First-principles data

When Pt5Rh6Ta [No. 65] is calculated with HSE06, the density of states within about 0.4 eV of the Fermi level is 0.725 states/eV per atom.
When Co3Ru3W2 [No. 187] is calculated with LDA, the density of states within about 0.4 eV of the Fermi level is 0.969 states/eV per atom.
When V(Pd)^{0} (11-fold site) in Pd5PtAs [No. 123] (28-atom host supercell) is calculated with SCAN+rVV10, the density of states within about 0.4 eV of the Fermi level is 0.777 states/eV per atom.
When AlCu12PtCo2 [No. 12] is calculated with PBEsol, the density of states within about 0.4 eV of the Fermi level is 0.652 states/eV per atom, the spin polarisation near the Fermi level is -47.46 % and the largest spin moment on one atom is 1.352 μB.
When SnPt2Sc [No. 194] is calculated with r2SCAN, the density of states within about 0.4 eV of the Fermi level is 0.393 states/eV per atom.
We ran PBEsol on a neutral Ti vacancy (site 2 of 2) in Ti3CrC4 [R-3m] (32-atom cell) and found that its density of states within about 0.4 eV of the Fermi level is 0.451 states/eV per atom, its spin polarisation near the Fermi level is 11.57 %, its net spin moment of the cell is 2.249 μB and its largest spin moment on one atom is 0.524 μB.
When Sn(Ge)^{0} (site 5 of 6) in Sn5Ge6C [No. 8] (36-atom host supercell) is calculated with r2SCAN, the density of states within about 0.4 eV of the Fermi level is 0.113 states/eV per atom.
We ran vdW-DF-C09 on Zn9PdRh2 [No. 123] and found that its density of states within about 0.4 eV of the Fermi level is 0.384 states/eV per atom.